* HfZrO4 (Pc), Ga on Hf's site next to N on O's site, polar orthorhombic phase, Hf and Zr in alternate (001) planes, charge +1, spin 1/2, on the O site with 2 Hf and 1 Zr at a mean 2.11 Å, about C1 symmetry, nucleus: O with 1 N at 1.38 Å, 1 Hf at 2.14 Å and 1 Zr at 2.31 Å, 1.38 Å from the atom with the most spin: HSE06 principal component of A(¹⁷O) with the smallest absolute value 11.0 MHz, intermediate-magnitude principal value of the ¹⁷O hyperfine tensor 14.5 MHz, ¹⁷O HFC principal value A$_{ii}$ (greatest in magnitude) -56.2 MHz, A$_{iso}$^core(¹⁷O) 16.6 MHz
* theta-Al2O3 (C2/m), Mg on Al's site, charge +1, spin 1, on the Al site with 6 O at a mean 1.93 Å, about Cs symmetry, nucleus: O with 2 Al at 1.73 Å and 1 Mg at 1.94 Å, 2.82 Å from the atom with the most spin: HSE06 principal component of A(¹⁷O) with the smallest absolute value 0.51 MHz, intermediate-magnitude principal value of the ¹⁷O hyperfine tensor -2.09 MHz, ¹⁷O HFC principal value A$_{ii}$ (greatest in magnitude) -11.0 MHz, A$_{iso}$^core(¹⁷O) 3.68 MHz